MgCdZn2Te4 (Cm) by r2SCAN → computed band gap 1.7 eV
ZnIn2ZrN4 (I-4, no. 82) by SevenNet-0+D3(BJ) (machine-learned potential) → volume 15 Å³/atom
LuCoZn (Imma), on the lattice of ScCoZn by PBEsol+SOC → density of states within about 0.2 eV of the Fermi level 0.590 states/eV per atom
Mg2CdO3 (Immm, no. 71) by r2SCAN → volume 11 Å³/atom
CsRbHCl (R3m, no. 160) by WC → volume 33 Å³/atom
WCrN (P4/nmm, no. 129) by HSE12s → bulk modulus 374 GPa
CuSnAsSb (R3m, no. 160) by PBEsol → lowest optical phonon at the zone centre (negative if imaginary) 32.28 cm⁻¹, resistivity from phonons at 300 K (in the basal plane) 34.53 μΩ cm, resistivity from phonons at 300 K (along c) 47.78 μΩ cm, electron-phonon coupling constant λ 0.586, electrons' mean free path at 300 K 5.125 nm
CsZnAs (P4/nmm, no. 129) by r2SCAN → formation energy -0.5 eV/atom
TlBiF4 (R-3m, no. 166) by vdW-DF3-opt2 → volume 19 Å³/atom
V2CPb (P63/mmc) by LAK (remark: doubtful: it includes the strain energy of another functional's geometry) → formation energy -0.1 eV/atom
Mg3Rh2Cu (P4/mmm, no. 123) by rSCAN → density of states within about 0.2 eV of the Fermi level 0.321 states/eV per atom
V5Cu (Cmmm, no. 65) by PBEsol → volume 13 Å³/atom